Simulation summary

Zr$_3$SnO$_8$ in Ia$\bar{3}$, No. 206 | PBEsol | volume: 11.3 Å³/atom